Simulation summary

compound, symmetry, case, method, remark, result
φ-Mn₃Al₁₀, -, -, r2SCAN+rVV10, -, density of states within about 0.4 eV of the Fermi energy 0.386 states/eV per atom; degree of spin polarisation around EF -13.82 %; highest spin moment of any atom 2.075 Bohr magnetons
orthorhombic Ga₄NAs₃, #38, "Gaᵢ⁰ center, supercell size: 32 atoms", DFT-r2SCAN, -, density of states within about 0.4 eV of the Fermi energy 0.086 states/eV per atom
trigonal CV₂, #164, "Re_{V} center, 1-in-18 replacement", DFT-HSE06, -, density of states within about 0.4 eV of the Fermi energy 0.360 states/eV per atom
hexagonal TaNiGe, #189, "V_{Ge}⁰ center (next to 3 Ni and 6 Ta), supercell size: 27 atoms", DFT-r2SCAN, -, density of states within about 0.4 eV of the Fermi energy 0.662 states/eV per atom
Fe6AlGe, P-6m2, "neutral Fe vacancy (site 1 of 2), 24-atom cell", DFT-PBEsol, -, density of states within about 0.4 eV of the Fermi energy 0.873 states/eV per atom; degree of spin polarisation around EF -21.05 %; net magnetic moment of the simulation cell (spin only) 35.07 Bohr magnetons; highest spin moment of any atom 2.174 Bohr magnetons
Ir3Si, I4/mcm, -, DFT-r2SCAN, -, density of states within about 0.4 eV of the Fermi energy 0.539 states/eV per atom
tetragonal FeIn₂O₄, #141, "Sb_{Fe} center, 1-in-4 replacement", DFT-PBEsol, -, density of states within about 0.4 eV of the Fermi energy 0.407 states/eV per atom; degree of spin polarisation around EF -84.63 %; net magnetic moment of the simulation cell (spin only) 11.77 Bohr magnetons; highest spin moment of any atom 3.383 Bohr magnetons
tetragonal Pd₅Cu₄, #139, "V_{Pd}⁰ center (next to 6 Cu and 6 Pd), supercell size: 27 atoms", DFT-PBEsol, -, density of states within about 0.4 eV of the Fermi energy 0.951 states/eV per atom
hexagonal Ti₂InN, #194, "Gd_{In} center, 1-in-8 replacement", DFT-PBEsol, -, density of states within about 0.4 eV of the Fermi energy 0.628 states/eV per atom; degree of spin polarisation around EF 0.62 %; net magnetic moment of the simulation cell (spin only) 8.178 Bohr magnetons; highest spin moment of any atom 7.145 Bohr magnetons
orthorhombic Mo₂Ir₃Si₄, #44, -, DFT-PBEsol, -, density of states within about 0.4 eV of the Fermi energy 0.503 states/eV per atom
rhombohedral La₂MnIr₃, #166, -, DFT-PBEsol, -, density of states within about 0.4 eV of the Fermi energy 0.693 states/eV per atom; degree of spin polarisation around EF -9.81 %; highest spin moment of any atom 2.856 Bohr magnetons
HfTiRh6, P4/mmm, "neutral Rh-on-Ti antisite, 32-atom cell", HISS, -, density of states within about 0.4 eV of the Fermi energy 0.541 states/eV per atom
tetragonal Sc₃Ru₂Au, #123, -, LAK, -, density of states within about 0.4 eV of the Fermi energy 0.379 states/eV per atom
D019 Fe₃Ga, #194, "Ag_{Fe} center, x_Ag = 16.7%", DFT-PBEsol, -, density of states within about 0.4 eV of the Fermi energy 0.670 states/eV per atom; degree of spin polarisation around EF -34.51 %; net magnetic moment of the simulation cell (spin only) 10.97 Bohr magnetons; highest spin moment of any atom 2.300 Bohr magnetons
tetragonal PtNiSi, #129, "Ge_{Si} center, 1-in-8 replacement", r2SCAN+SOC, -, density of states within about 0.4 eV of the Fermi energy 0.173 states/eV per atom
orthorhombic ZrMoSi₄C₆, #25, "Sc_{Zr} center, 1-in-4 replacement", DFT-HSE06, -, density of states within about 0.4 eV of the Fermi energy 0.143 states/eV per atom
PdNi7, P4/mmm, "Cu substituting for Ni (site 2 of 4), 3.57% Cu", DFT-r2SCAN, -, density of states within about 0.4 eV of the Fermi energy 1.160 states/eV per atom; degree of spin polarisation around EF -73.90 %; net magnetic moment of the simulation cell (spin only) 20.96 Bohr magnetons; highest spin moment of any atom 0.838 Bohr magnetons
Ti2V2N, P4/mmm, -, MS-PBEl, -, density of states within about 0.4 eV of the Fermi energy 0.856 states/eV per atom
tetragonal Ti₂PtSi₂, #127, -, optB88-vdW, -, density of states within about 0.4 eV of the Fermi energy 0.639 states/eV per atom
TaCrGaC, P-6m2, "neutral Ga-on-Cr antisite, 32-atom cell", GAM, -, density of states within about 0.4 eV of the Fermi energy 0.467 states/eV per atom; degree of spin polarisation around EF 28.52 %; highest spin moment of any atom 2.065 Bohr magnetons
L12-ordered Au₃Cu, -, "Ga_{Cu} center, x_Ga = 25%", HISS, -, density of states within about 0.4 eV of the Fermi energy 0.251 states/eV per atom
Mg4Hf4Cu3AgZn4, P-43m, -, DFT-PBEsol, doubtful, density of states within about 0.4 eV of the Fermi energy 0.371 states/eV per atom
tetragonal Pt₂AgGa₂, #127, -, mBEEF, -, density of states within about 0.4 eV of the Fermi energy 0.225 states/eV per atom
ScNi2Pt2Au, Imm2, -, DFT-PBEsol, -, density of states within about 0.4 eV of the Fermi energy 0.853 states/eV per atom